- NbMnCo (Imma), (100) surface: DFT-r2SCAN γ$_{surf}$ 2.64 J/m2
- Ga$_2$Ir$_5$Sr$_2$ (R$\bar{3}$m, no. 166), (0001) facet: DFT-r2SCAN γ$_{surf}$ 1.56 J/m2
- Ni$_{11}$Y$_3$ (Fm$\bar{3}$m, no. 225), (111) facet: DFT-r2SCAN γ$_{surf}$ 1.46 J/m2
- Pd$_{13}$Mg$_3$Si$_2$ (P4/mmm, no. 123), (113) facet: DFT-PBEsol γ$_{surf}$ 1.65 J/m2
- AlGaSe$_3$ (C2/m, no. 12), (100) facet: r²SCAN+rVV10 γ$_{surf}$ 0.14 J/m2
- OsRuTe$_4$ (P2/m, no. 10), (101) facet: r²SCAN+rVV10 γ$_{surf}$ 1.36 J/m2
- Pd$_5$Ti$_2$ (C2/c, no. 15), (111) facet: DFT-r2SCAN γ$_{surf}$ 1.86 J/m2
- Si$_3$O$_6$S (P1, no. 1), (110) facet: DFT-r2SCAN γ$_{surf}$ 1.75 J/m2
- As$_4$Se$_3$S$_3$ (Cm, no. 8), (40$\bar{1}$) facet: r²SCAN+rVV10 γ$_{surf}$ 0.27 J/m2
- LiCa3Zn(PO4)3 (Cc), (021) surface: DFT-r2SCAN γ$_{surf}$ 0.66 J/m2
- La2BeB7 (Pmc21), (111) surface: DFT-r2SCAN γ$_{surf}$ 1.90 J/m2
- BiRh$_3$Mn$_2$ (P4/nmm, no. 129), (100) facet: DFT-r2SCAN γ$_{surf}$ 1.34 J/m2